compound & space group & method & magnetic moment per atom [μB per atom] \\
\hline
monoclinic MgGa$_3$Sb$_8$O$_{16}$N & P2, monoclinic & r2SCAN+rVV10 & 0.0 \\